First-principles data

ordered AgInTe₀.₅Se₁.₅ (C2), (110) slab, terminated by Te over In, from the bulk band edges | HSE06 hybrid DFT | VBM depth below vacuum 5.71 eV
Cu2ScO4 (C2/c), (110) surface, ending in half a plane of Cu over ScO, from the bulk band edges | HSE06 hybrid DFT | VBM depth below vacuum 7.91 eV